Calculated properties

Q: What does r²SCAN give for lithium dihydrogen phosphite (LiH2PO3) in Pna2_1?
A: The ∂E_g/∂p is 35.0 meV/GPa, the calculated change in band gap per unit volumetric strain is -1.05 eV, the calculated direct-gap volume deformation potential a_V is -1.16 eV and the bulk modulus B is 29.9 GPa.